crystal & case & method & remark & O 1s core-electron binding energy (CEBE) from the adsorbate-free substrate's vacuum level on a scale anchored to one measured line [eV] & EB(O 1s) − EB(substrate O 1s) [eV] \\
\hline
(101) face of alpha-cristobalite SiO2 carrying 4.9 hydroxyls per square nanometre as single silanols & surface O atom (bonded to Si, and to Hf of the adsorbate; 0.3 Å below the adsorbate-free surface's top heavy atom) beside the adsorbed product of the step O-Hf(NEt2)3* → O-Hf(NHEt)(NEt2)2* + CH2=CH2 (earlier: Hf(NEt2)4 binds at O-H and loses NEt2 as HNEt2), 0.61 nm⁻² coverage & PBEsol ΔSCF on r2SCAN+rVV10 geometries & its lab check passed, but had no case like this; the product may have lower forms & 536.36 & -1.59 \\
bare, unpassivated (0001) surface of the α polymorph of Al2O3 & surface O atom (bonded to 3 Al, and to Hf of the adsorbate; level with the adsorbate-free surface's top heavy atom; one of 3 alike) beside reacted HfI4 (split into HfI3 (on Al and O) and I (on Al)), 0.73 nm⁻² coverage & PBEsol ΔSCF on r2SCAN+rVV10 geometries & its lab check passed, but had no case like this; other products may be lower & 536.79 & 1.33 \\
surface-hydroxylated m-HfO2(-111) (2.3 OH_t and 2.3 OH_br per nm²) & O atom (bonded to C, and to Hf of the surface) of intact adsorbed acetone, 0.76 nm⁻² coverage & HSE06 ΔSCF on r2SCAN+rVV10 geometries & its lab check passed, but had no case like this; a bond of the surface opens & 535.99 & 0.80 \\